Formula  Case  Functional  Remark  Effective correlation energy U [eV]
self-trapped holes (a peroxide at charge +2) in amorphous In-Ga-Zn oxide (In:Ga:Zn = 3:1:2)  on atoms within a few Å of an O site at the top of the valence band, originally bonded to Zn at 1.93 Å, Zn at 1.95 Å, Zn at 2.12 Å, In at 2.22 Å  DD-PBE0  a learned potential made the glass; not checked against measurements, and a related check on crystals missed; a single hole may be bound too weakly; one site in one model  0.00